GaN, P_N-Fe_Ga complex, charge 0, spin 5/2, about C3v symmetry, nucleus: Ga with 4 N at 1.94 to 1.96 Å, 4.8 Å from the atom with the most spin | PBEsol on HSE06 geometries (remark: the isotropic part lacks core polarization) | A_iso(⁶⁹Ga) 6.54 MHz | ⁶⁹Ga anisotropic hyperfine parameter b (A∥ = a + 2b) 0.54 MHz